formula	space group	case	theory	remark	result
Ga-Zn-O in the amorphous phase (Ga:Zn at. ratio 1:5)	-	H atom (neighbours Zn at 1.67 Å (which has 3 O), Zn at 1.74 Å (3 O); nearest O at 2.90 and 2.92 Å) at an O vacancy holding one H (charge -1; as H on metal; the missing O was bonded to 1 Ga and 2 Zn; nearest metals Zn at 1.8 Å, Zn at 2.1 Å, Zn at 2.7 Å, Zn at 2.7 Å and Ga at 2.9 Å)	DFT-r2SCAN	such values missed their lab check, which had only other elements; a learned potential made the glass; metals trap two of the electrons, and in HSE06 such forms are almost never as stable as charge +1	electric quadrupole coupling constant C_Q of the ²H nucleus 0.050 MHz; EFG tensor asymmetry 0.56
gas-phase reaction Si(CH3)3(NHSi(CH3)3) + SiH(OSiH3)3 → Si(CH3)3(Si(OSiH3)3) + Si(CH3)3(NH2)	-	second reactant: a molecular model of a hydride; surface modeled: silica	ωB97X-D3(BJ)	-	Si-Si distance (new bond in the first product) 2.32 Å; Si-Si Mayer bond order (new bond in the first product) 0.89; Hirshfeld partial charge on Si at the reaction center of the first product 0.30 e; H-N bond length in the second product (bond formed by the reaction) 1.01 angstrom; MBO(H–N) for the new bond in the second product 0.95
4H-SiC	P63mc	Pt migration by the interstitial mechanism, path: the lowest for long-range travel within one plane, charge +2	DFT-r2SCAN	not checked against measurements	diffusion energy barrier 2.00 eV
rutile GeO2	P42/mnm	B on O's site	DD-RSH-CAM	a charge may not be stable; the host's gap may be too wide	(3+/2+) triple donor level above the valence band 3.90 eV; (3+/2+) triple donor level below the conduction band 1.34 eV; (2+/+) double donor level above the valence band 3.98 eV; (2+/+) double donor level below the conduction band 1.25 eV
low quartz (SiO2)	-	point defect Bi_Si, net spin 0 μB at charge +1 and 1 μB at charge 0	DD-r2SCAN	such values missed their lab check	vertical luminescence energy for conduction-band electron capture, initial defect charge +1 5.34 eV; vertical absorption energy for exciting an electron from the defect at charge 0 to the conduction band 8.50 eV; vertical emission energy for radiative hole capture at charge state 0 2.08 eV; vertical excitation energy from the VBM to the defect level, initial charge state +1 5.24 eV
bare (110)-oriented molybdenum surface	-	C atom (bonded to H, 2 C and Mo, and to Mo of the surface; C-C 1.43 to 1.48 Å, C-Mo 2.24 Å, C-surface Mo 2.32 Å) of intact adsorbed Mo(C6H6)2, coverage 0.89 per nm²	RPBE ΔSCF on r2SCAN+rVV10 geometries	not checked against measurements; partly dissociated, with a bond stretched by over 18%; at best metastable, as a reacted form is lower	core-level C 1s binding-energy shift (relative to C bonded to H, 2 C and Mo in gaseous Mo(C6H6)2, after adding the adsorbate-free surface's work function) -0.74 eV
In-Zn-O in the amorphous phase (In:Zn at. ratio 1:2)	-	O atom (neighbours In at 2.09 Å (which has 5 O), In at 2.10 Å (6 O), Zn at 2.15 Å (5 O), Zn at 2.15 Å (4 O); 2.5 Å from the defect) at interstitial H (charge -1; as H on metal; nearest metals Zn at 1.7 Å, Zn at 1.7 Å, Zn at 1.8 Å, Zn at 2.8 Å and In at 3.2 Å)	DFT-r2SCAN	not checked against measurements; a learned potential made the glass; it may ionize in a larger cell; usually not the lowest form at this charge; without the cell's charged background, about 0.2 eV higher per unit of positive charge; with the core hole its sign may differ	initial-state contribution to the O 1s binding energy shift from the average over O atoms in the defect-free film -0.45 eV; initial-state oxygen 1s core-electron binding energy minus that of the same atom without the defect -0.60 eV
Ir single atom + V_S(top) + V_S(bottom), nearest pair, in free-standing 1T-SnS2 monolayer	-	where it lands, in a periodic sheet of 46 atoms	HSE06+rVV10 on r2SCAN+rVV10 geometries	-	E_HOMO vs. vacuum level on the side with the atom -6.11 eV; lowest unoccupied molecular orbital (LUMO) energy with respect to the vacuum on the atom's side of the sheet -5.26 eV
B2 OsTi	-	r2SCAN structure	DFT-PBEsol	-	ballistic conductance per unit area across the (001) plane 0.391 ×10¹⁵ S/m²; ballistic conductance per unit area across the (110) plane 0.394 ×10¹⁵ S/m²; ballistic conductance per unit area across the (111) plane 0.397 ×10¹⁵ S/m²
amorphous In-Ga-Zn oxide (In:Ga:Zn = 5:1:6)	-	hydroxyl's H at an O vacancy holding two H (charge +2)	DFT-r2SCAN	such values missed their lab check, which had only other elements; a learned potential made the glass; some sites include a lasting rearrangement of the glass	²H C_Q magnitude (mean of 4 sites) 0.155 MHz; min abs(C_Q) for ²H over 4 sites 0.113 MHz; magnitude of the ²H NQCC C_Q, highest of 4 sites 0.180 MHz; 1σ variation over 4 sites in the unsigned ²H NMR quadrupolar coupling C_Q 0.030 MHz
monoclinic (P21/c) Hf0.5Zr0.5O2 with Al on 6.25% of the cation sites and compensating vacancies on 1.56% of the O sites	-	clamped to the polar phase's (111) plane at -1% biaxial strain, in its own lowest orientation, one quasi-random Hf15Zr15Al2O63 cell	r2SCAN+rVV10	not checked against measurements; the monoclinic phase is strongly distorted	direction-averaged clamped-strain static permittivity 26.9; static relative permittivity perpendicular to the film, strain fixed, long axis ~55° and twofold axis ~55° from the normal, normal in its acute angle 29.2; tr(ε_∞)/3 4.64; lowest principal static dielectric constant at constant strain 17.0; intermediate principal static dielectric constant (strain-clamped) 25.5; largest principal static dielectric constant at fixed strain 38.4
gas-phase reaction GaMe2Cl + HF → GaMeFCl + CH4	-	-	ωB97M(2)//PBE0-D3(BJ)	-	molar enthalpy of reaction, Δ_rH_m, at 298 K -96.6 kJ/mol
gaseous Se(SH)	-	name: (sulfanyl)selenium	binary-encounter-Bethe (BEB) theory on Hartree-Fock orbitals with an ωB97M-V threshold	not checked against measurements	electron-impact total ionization cross section (TICS) at 10 eV 0.131 Å²; electron-impact total ionization cross section (TICS) at 12 eV 0.816 Å²; electron-impact total ionization cross section (TICS) at 15 eV 2.11 Å²; electron-impact total ionization cross section (TICS) at 20 eV 4.16 Å²; electron-impact total ionization cross section (TICS) at 30 eV 6.54 Å²; electron-impact total ionization cross section (TICS) at 50 eV 8.07 Å²
the reaction Ru(acac)(CO)2* → Ru(CO)2* + acac* on Ru(10-11)	-	acac: acetylacetonate	rev-vdW-DF2	-	TS Ru···O distance (bond cleavage) 2.78 angstrom; imaginary frequency of the transition state (magnitude, rigid slab) 65 cm⁻¹; net charge on the adsorbate at the saddle point (Bader partitioning) -1.34 e; E_ZPE(TS) − E_ZPE(IS) -0.02 eV
clean Si(001)-2×1 at an in-plane strain of +1.5%	-	reaction Ga (second layer) + Si (top layer) → Ga (top layer) + Si (second layer) (direct exchange between the top two layers; the two bonded atoms swap places directly, with no adatom or vacancy to help), 2.44 nm² cell	r2SCAN+rVV10	not checked against measurements; a bare dimer is flat rather than buckled in some state; on this stretched face a flat dimer may be lower	energy of the products relative to the reactants -0.46 eV; ΔE to the best-site product found -0.58 eV
reaction Al(N(CH3)2)* → Al* + N(CH3)2* on Al/Ir-terminated IrAl(110)	-	-	harmonic transition-state theory on optB88-vdW//rev-vdW-DF2	the same calculation in rev-vdW-DF2 missed its lab check on barriers	lg(k_fwd/s⁻¹) at 200 °C -2.5; lg(k_fwd/s⁻¹) at 300 °C -0.1; lg(k_fwd/s⁻¹) at 400 °C 1.6; log10 of the reverse rate constant in s⁻¹ at 300 °C, per site at unit coverages 9.3
a-Si3N4 with an areal density of 4.3 per nm² for NH2 and 4.3 per nm² for NH	-	reaction N-H* + HfCp2Cl2 → N-Hf(C5H5)2Cl* + HCl (HfCp2Cl2 = dichlorobis(cyclopentadienyl)hafnium), 1.16 nm² cell	ωB97M-V//r2SCAN+rVV10	r2SCAN+rVV10 missed its lab check on barriers; its edge-sharing tetrahedra may be unusually reactive; one patch of a glass that a learned potential made; the adsorbed and transition states count from slightly different forms of the surface; the slab has a lower form	E_a from the adsorbed state 1.05 eV
the reaction Ir(C2H4)2Cp(g) + 5/2 CH3CH2OH(g) → Ir(s) + 5/2 CH3CHO(g) + 9/2 C2H4(g)	-	-	optB88-vdW//rev-vdW-DF2	this method missed its lab check, putting depositions too far uphill	reaction energy (electronic) 1.77 eV; free energy change of the reaction at 200 °C, 1 bar of each gas -1.47 eV; free energy change of the reaction at 300 °C, 1 bar of each gas -2.06 eV; free energy change of the reaction at 400 °C, 1 bar of each gas -2.64 eV
process e⁻ + ZrF4(NH3) → ZrF4⁻ + NH3 (DEA, gas phase)	-	-	ωB97M-V//ωB97X-D3(BJ)	not checked against measurements	minimum energy thermochemically required for the reaction at 0 K 0.40 eV
SiHCl3 adspecies on the Si-terminated (011) surface of IrSi (cell axes b < a < c)	-	-	r2SCAN+rVV10//rev-vdW-DF2	the same calculation in rev-vdW-DF2 missed its lab check	ΔE_ads (negative for stable adsorption) -0.54 eV; formation energy relative to HCl(g), SiH4(g) and H2(g) -3.08 eV
O interstitial near the amorphous HfO2/amorphous InGaZnO4 interface	-	1.4 Å into the amorphous InGaZnO4 from interface 1, bonded to 1 O at charge +2, bonded to 1 Ga + 3 Zn at charge -2	HISS	one site in one model; shallow levels aren't counted; includes a wider rearrangement of the stack; the defect moves or rebonds away from this site	preferred charge state for a Fermi level at the valence band top of amorphous InGaZnO4 2 e; stable charge state at the CBM of amorphous InGaZnO4 -2 e
a-In–Ga–Zn–O with cation ratio In:Ga:Zn = 2:1:3	-	Zn atom (bonded to 4 O at 1.94 to 1.99 Å), defect-free, quenched sample 2	LAK on r2SCAN geometries	such values missed their lab check; a learned potential made the glass	⁶⁷Zn C_Q 13.5 MHz
InGaZnO4 (amorphous, low density, 4.75 g/cm³)	-	9 non-hydroxyl O atoms (those within 4 Å of the defect) at interstitial H (charge -1; as a hydroxyl; nearest metals Zn at 2.6 Å, Zn at 2.6 Å, In at 2.7 Å, Ga at 2.8 Å and Ga at 3.1 Å)	DFT-r2SCAN	not checked against measurements; a learned potential made the glass; metals trap two of the electrons, and in HSE06 such forms are almost never as stable as charge +1; without the cell's charged background, about 0.2 eV higher per unit of positive charge	average initial-state O 1s core-level binding energy shift relative to the same atoms in the defect-free structure -0.18 eV
fluorinated (-111)-oriented slab of monoclinic ZrO2 with 18.0 × 10¹⁴ fluorine atoms per cm²	-	ligand transfer F* + HBr → Br* + HF, which hands Br to a top Zr atom (originally bonded to 5 F and 3 O), 1.33 nm² cell	HSE06-D3(BJ)//r2SCAN+rVV10	r2SCAN+rVV10 missed its lab check on barriers; no saddle was found; the ligand ends on another atom; the starting site has a lower form; the surface is metastable, as it has a lower form	intrinsic activation energy (relative to the adsorbed reactant) 0.53 eV
gaseous Al(Me-amd)	-	name: (N,N'-dimethylacetamidinato)aluminium	CCSD(T)//ωB97X-D3(BJ)	not checked against measurements	VIE 6.94 eV; ionization energy (adiabatic) 6.63 eV
[Sn(C6H5O7)(H2O)]⁻ anion in water	-	seesaw, singlet, ligand bound by 1 alcohol O and 2 carboxyl O, protonated at carboxyl O; ligand, in any protonation state: citrate	ωB97M-V/SMD//B3LYP-D4 with 12 explicit outer waters	-	total outer-water charge (IAO) -0.33 e
polar o-Hf0.5Zr0.5O2 co-doped on the cation sublattice with Sc (3.12%) and Ta (3.12%)	-	stress-free, one quasi-random Hf15Zr15ScTaO64 cell, uniform polarization reversal with oxygen crossing the cation planes, through Pbcm	DFT-PBEsol	the same calculation in r2SCAN+rVV10 missed its lab check; real films switch at far lower fields	forward intrinsic coercive field (maximum-slope estimate from the switching path) 16.3 MV/cm; theoretical intrinsic coercivity from the steepest slope of the polarization-reversal path, backward 16.3 MV/cm
HCl_ads → Cl_ads + H_ads on Al3Sc(111), Al/Sc-terminated	-	-	optB88-vdW//rev-vdW-DF2	not checked against measurements	energy change of the surface reaction, each species adsorbed on its own -1.87 eV
GaN(0001) with H background coverage around the reaction site	-	reaction CH3* + H* → CH2* + H2(g) (elimination from an adsorbed fragment; the group's H leaves with the other site's H) at two neighbouring top atoms (Ga-CH3 and Ga-H), H on three top atoms in four, 1.05 nm² cell	transition-state theory on ωB97M-V//r2SCAN+rVV10	not checked against measurements	log10 of the rate constant in s⁻¹ at 700 °C -1.5; log10 of the rate constant in s⁻¹ at 900 °C 0.8; log10 of the rate constant in s⁻¹ at 1100 °C 2.4
Co/Si-terminated CoSi(100) with adsorbed CH2CC	-	-	optB88-vdW//rev-vdW-DF2	the same calculation in rev-vdW-DF2 missed its lab check	formation energy referenced to gas-phase CH4 and H2 4.38 eV
(110)-cut slab of B1-MgO (Fm-3m) with 12 cationic layers and vacuum on both sides	-	bare	r2SCAN+rVV10	the same calculation in HSE06 missed its lab check; the k-mesh can miss a band edge	average bulk-referenced IP of the two surfaces 5.84 eV
twin boundary on the (11-20) plane of WC-type MoP	-	-	DFT-r2SCAN	not checked against measurements	interfacial energy of the grain boundary 0.952 J m⁻²; interfacial excess volume per unit area 0.46 angstrom